Simulation summary

NbFeRh6 (P4/mmm) was studied in DFT (r2SCAN), where its a-axis lattice constant equals 5.415 Å and its length of lattice vector c equals 3.818 Å.
Within DFT-PBEsol, Br at the Te position (BrTe) (4-fold site) in tetragonal SrTe3 (P-421m) (1 out of 24) is found to have an a-axis lattice constant of 7.760 Å, a length of lattice vector c of 4.199 Å, an average distance from the dopant site to its 4 nearest neighbors of 3.437 Å and a volumetric strain based on volume per atom of 1.191 %.
monoclinic Y6Te3Se2 (C2/m) was studied in DFT (r2SCAN), where its a-axis lattice constant equals 7.187 Å, its b equals 4.150 Å and its length of lattice vector c equals 20.95 Å.
rhombohedral Ti7TaC4 (R3m) was studied in DFT (r2SCAN), where its a-axis lattice constant equals 6.114 Å and its length of lattice vector c equals 14.93 Å.
Within DFT (r2SCAN), Ta6Al7 (R-3m) is found to have an a-axis lattice constant of 5.114 Å, a length of lattice vector c of 27.65 Å, a calculated density of 10.14 g/cc, an average nearest-neighbor distance ⟨d_NN⟩ of 2.633 Å and an average bond length from Ta to its 8 closest atoms of 2.887 Å.
Within DFT-PBEsol, Ir at the Si position (IrSi) in chalcopyrite cadmium silicon arsenide (1 out of 8) is found to have an a-axis lattice constant of 5.896 Å, a length of lattice vector c of 10.96 Å, an average distance from the dopant site to its 4 nearest neighbors of 2.353 Å and a volumetric strain based on volume per atom of 0.295 %.
Pb substituting for Al (next to 5 Al, 4 Ni and 4 Pt) in RhPtNiAl3 (P4mm) (1 in 12) was studied in DFT-PBEsol, where its a-axis lattice constant equals 2.956 Å, its length of lattice vector c equals 9.301 Å, its average distance from the dopant site to its 13 nearest neighbors equals 2.824 Å and its volumetric strain based on volume per atom equals 3.570 %.
Au substituting for Pd in Ca3PdAg2 (P4/mmm) (1 in 4) was studied in DFT (r2SCAN), where its a-axis lattice constant equals 3.648 Å, its length of lattice vector c equals 10.81 Å, its average distance from the dopant site to its 8 nearest neighbors equals 3.102 Å and its volumetric strain based on volume per atom equals 0.840 %.
Within DFT (r2SCAN), O at the C position (OC) (site 2 of 4) in triclinic Hf5Ti2C7 (P-1) (1 out of 14) is found to have an a-axis lattice constant of 3.225 Å, a b of 7.208 Å, a length of lattice vector c of 7.880 Å, an average distance from the dopant site to its 6 nearest neighbors of 2.347 Å and a volumetric strain based on volume per atom of -0.283 %.
Within DFT (r2SCAN), Cl substituting for C (site 1 of 4) in Hf5ZrC4N2 (P3m1) (1 in 16) is found to have an a-axis lattice constant of 3.287 Å, a length of lattice vector c of 16.04 Å, an average distance from the dopant site to its 6 nearest neighbors of 2.486 Å and a volumetric strain based on volume per atom of 1.516 %.
Y2Ni4AuAs3 (P-4m2) was studied in DFT (r2SCAN), where its a-axis lattice constant equals 4.074 Å and its length of lattice vector c equals 9.740 Å.
monoclinic Ca2NiSn2 (C2/m) was studied in DFT (r2SCAN), where its a-axis lattice constant equals 11.14 Å, its b equals 4.546 Å and its length of lattice vector c equals 10.99 Å.